Calculated properties

trigonal Ga2Mo3TaC2 (P3m1, No. 156) | r2SCAN | incompressibility: 202 GPa
monoclinic Mo3S7Cl4 (P21/c, No. 14) | r2SCAN+rVV10 | incompressibility: 19 GPa
LiSr2Si3 (Fddd) | r2SCAN | incompressibility: 48 GPa
monoclinic HfDy2O5 (C2/c, No. 15) | r2SCAN | incompressibility: 134 GPa